DFT results

Task: estimate the HSE06 on r²SCAN geometries result for AlN (space group P63mc) doped with 3.0×10²¹ cm⁻³ Se (6.25% of the N sublattice) (non-SOC calculation, ordered array of neutral impurities, host at its undoped r2SCAN lattice constants) (remark: not checked against measurements).
Answer: calculated host bandgap before doping 5.584 eV